compound & symmetry & system & functional & density of states within about 0.4 eV of the Fermi level [states/eV per atom] \\
\hline
Zr2NiAsP & P6_3/mmc, No. 194 & neutral antisite P on the As sublattice (P_As), 30-atom cell & DFT (PBEsol) & 0.264 \\
Pt4Ag2Se7S & C2, No. 5 & far pair & hybrid DFT (HSE06) & 0.423 \\